Calculated properties

Q: What does DFT (r2SCAN) give for tetragonal Nb3Sn2 (P4/mbm)?
A: The average DOS within approximately ±0.2 eV of the Fermi level is 0.684 states/eV per atom.

Q: What does r2SCAN+D3(BJ) give for trigonal S2Se4TiW2 (P3m1) (-2.4% uniaxial strain along [11-20])?
A: The average DOS within approximately ±0.2 eV of the Fermi level is 0.227 states/eV per atom, the E_strained − E_unstrained is 6.875 meV per atom and the uniaxial normal stress (compression negative) is -4.519 GPa.

Q: What does DFT (LDA) give for orthorhombic Ag2Cu4Ir (Imm2)?
A: The average DOS within approximately ±0.2 eV of the Fermi level is 0.557 states/eV per atom.

Task: estimate the rev-vdW-DF2 result for trigonal ReS2Se4Zr2 (P3m1).
Answer: average DOS within approximately ±0.2 eV of the Fermi level 0.369 states/eV per atom

Task: estimate the DFT-PBEsol result for tetragonal Ag4AlCu3 (I4/mmm) (+3.6% uniaxial strain along [001], other dimensions held).
Answer: average DOS within approximately ±0.2 eV of the Fermi level 0.290 states/eV per atom, E_strained − E_unstrained 8.242 meV per atom and uniaxial normal stress (compression negative) 4.974 GPa

Task: estimate the OFR2 result for cubic CeInPt4 (F-43m) (-2% biaxial strain in the (001) plane) (remark: doubtful: the average over energy may be far from the value at the Fermi level itself, and can even change the other way).
Answer: average DOS within approximately ±0.2 eV of the Fermi level 0.803 states/eV per atom

Q: What does DFT (r2SCAN) give for cubic AgCuF3 (Pm-3m)?
A: The average DOS within approximately ±0.2 eV of the Fermi level is 0.334 states/eV per atom.

Task: estimate the HSE12s result for cubic La3RuSn (Pm-3m) (at 4 GPa).
Answer: average DOS within approximately ±0.2 eV of the Fermi level 0.411 states/eV per atom

Task: estimate the DFT (r2SCAN) result for rhombohedral Al2Ga2N3P (R3m) (+1% biaxial strain in the (0001) plane).
Answer: average DOS within approximately ±0.2 eV of the Fermi level 0.062 states/eV per atom, E_strained − E_unstrained 2.300 meV per atom and mean in-plane stress (negative in compression) 2.965 GPa

Task: estimate the rSCAN result for tetragonal Al2FeRh3 (P4/mmm) (-2.4% biaxial strain in the (001) plane, other dimensions held).
Answer: average DOS within approximately ±0.2 eV of the Fermi level 0.356 states/eV per atom, spin polarisation near the Fermi level -41.77 % and maximum spin magnetic moment on a single atom 3.462 μ_B

Task: estimate the DFT-PBEsol result for C15 HfNi2.
Answer: average DOS within approximately ±0.2 eV of the Fermi level 0.647 states/eV per atom

Q: What does hybrid DFT (HSE06) give for tetragonal Au4BaBi4 (I4/m) (on the lattice of CaAu4Bi4)?
A: The average DOS within approximately ±0.2 eV of the Fermi level is 0.292 states/eV per atom.

Q: What does r2SCAN+D3(BJ) give for monoclinic S2Se4Sn2Ta (C2/m)?
A: The average DOS within approximately ±0.2 eV of the Fermi level is 0.184 states/eV per atom.

Task: estimate the DFT (LDA) result for Sc5Pt4Li (P4/mmm) (-0.8% biaxial strain in the (001) plane).
Answer: average DOS within approximately ±0.2 eV of the Fermi level 0.783 states/eV per atom

Task: estimate the OFR2 result for rhombohedral ordered Mg0.5Zn0.5HfPt2 (R-3m).
Answer: average DOS within approximately ±0.2 eV of the Fermi level 0.486 states/eV per atom

Task: estimate the DFT-PBEsol result for LuNb2Al4 (I4/mmm) (+3% biaxial strain in the (001) plane, other dimensions held).
Answer: average DOS within approximately ±0.2 eV of the Fermi level 0.534 states/eV per atom, E_strained − E_unstrained 28.40 meV per atom and mean in-plane stress (negative in compression) 7.827 GPa

Task: estimate the HSE12s result for rhombohedral Co2Ga4Sc (R-3m).
Answer: average DOS within approximately ±0.2 eV of the Fermi level 0.396 states/eV per atom

Task: estimate the DFT-PBEsol result for monoclinic Ir2Nb (C2/m).
Answer: average DOS within approximately ±0.2 eV of the Fermi level 0.919 states/eV per atom, Hill shear modulus 124.4 GPa, Young's modulus (Voigt–Reuss–Hill average) 327.9 GPa, Hill-averaged Poisson ratio 0.318, speed of sound (longitudinal, polycrystalline) 5.160 km s⁻¹ and S-wave velocity of the polycrystalline material 2.664 km s⁻¹

Task: estimate the DFT (r2SCAN) result for monoclinic Al4Au2Sc3 (C2/m).
Answer: average DOS within approximately ±0.2 eV of the Fermi level 0.563 states/eV per atom

Task: estimate the DFT (r2SCAN) result for monoclinic Ag2CuSe (C2/m).
Answer: average DOS within approximately ±0.2 eV of the Fermi level 0.192 states/eV per atom

Task: estimate the AM05 result for Zr2TaVGe2 (Immm).
Answer: average DOS within approximately ±0.2 eV of the Fermi level 0.505 states/eV per atom

Task: estimate the r2SCAN+SOC result for hexagonal ordered Ti2Sn0.5Si0.5C (P-6m2).
Answer: average DOS within approximately ±0.2 eV of the Fermi level 0.395 states/eV per atom

Task: estimate the TASK result for α-CTa2 (+3.38% shear strain between [1-100] and [0001]) (remark: doubtful: the k-mesh, or the interpolation on it, may be too coarse).
Answer: average DOS within approximately ±0.2 eV of the Fermi level 0.210 states/eV per atom

Q: What does mBEEF give for ScRh2PtB (P4/mmm) (on the lattice of ScRh2NiB)?
A: The average DOS within approximately ±0.2 eV of the Fermi level is 0.081 states/eV per atom.